{"formula": "(0001) face of ruthenium with 25% of its hcp hollows filled by oxygen in a 2×2 superstructure", "case": "Cl atom (bonded to 3 Ru of the surface) of reacted SiH2Cl2 (split into ClHSi (on O and Ru), H (on Ru) and Cl (on Ru)), adsorbate coverage of 0.99 per nm²", "xc": "r2SCAN+rVV10", "remark": "other products may be lower", "shortest Cl–Ru_surf bond distance [Å]": 2.45, "maximum Cl–Ru bond distance to the substrate [Å]": 2.51, "z − z(top heavy atom of the adsorbate-free surface) [Å]": 0.8}